Computed values

Crystal & Space group & Functional & Remark & B$_{0}$ [GPa] \\
\hline
ordered PbZnS$_{1.5}$Se$_{0.5}$ & R-3m & PET-OMAD-S (machine-learned potential) & - & 69 \\
NiW$_{2}$Ta$_{3}$ & P4/mmm & PBEsol & - & 245 \\
ordered InGaTe$_{0.5}$S$_{2.5}$ & Cm & rVV10 & - & 35 \\
RaHfO3 & Pm-3m & PET-MAD-S 1.6 (machine-learned potential) & - & 147 \\
Al$_{3}$ZnHf$_{3}$Si$_{2}$ & P-62m & PET-OMat-S (machine-learned potential) & - & 126 \\
Pb$_{6}$SiO$_{8}$ & F-43m & PBEsol & - & 36 \\
Ag$_{5}$Pt$_{3}$ & R-3m & PBEsol & - & 176 \\
BiCdBaK$_{2}$Sb & I2$_{1}$2$_{1}$2$_{1}$ & r2SCAN & - & 18 \\
CuLaAl & P4/nmm & HSE06 & - & 38 \\
AuSbO$_{2}$ & P2$_{1}$/m & HSE06 & doubtful: it relaxed to a cell whose proportions differ from the given one's by over 8% & 25 \\
Cu$_{4}$Pt & I4/m & EAM (force field) & - & 155 \\
In$_{2}$BiCsBr$_{6}$ & R3 & HISS & - & 12 \\
Zn$_{2}$FeMnY$_{4}$C$_{2}$ & I4/mmm & PBEsol & - & 102 \\
NaCaCdInBr6 & R3 & PBEsol & - & 25 \\
In$_{4}$PBiSb$_{2}$ & R3m & PET-MAD-S 1.6 (machine-learned potential) & - & 44 \\
Au2GeS3 & Cc & PBEsol & - & 39 \\
CdBaH$_{2}$O$_{2}$At$_{2}$ & Cm & PET-MAD-S 1.6+D3(BJ) (machine-learned potential) & - & 20 \\
Mg$_{3}$PI$_{3}$ & Pm & vdW-DF2 & - & 20 \\
Mo$_{3}$Nb$_{2}$Zr & P4/mmm & PBEsol & - & 201 \\
Ag$_{3}$ScLa$_{2}$ & P4/mmm & PET-OMat-S (machine-learned potential) & - & 55 \\
CuMnP$_{4}$ & P2/m & SevenNet-l3i5 (machine-learned potential) & - & 125 \\
CdCaSr & P4/nmm & PBEsol & - & 23 \\
LiTiRhPb & F-43m & AM05 & - & 125 \\
SnInCu & F-43m & PBEsol & - & 73 \\